DFT results

Crystal  Space group  Functional  Energy of formation [eV/atom]
NaAg2TaTe4  I-42m, #121  r²SCAN+rVV10  -0.39